DFT results

Within r²SCAN+rVV10, MgAl2Si2 [P-3m1] is found to have an elastic shear modulus of 40 GPa and an E-modulus of 100 GPa.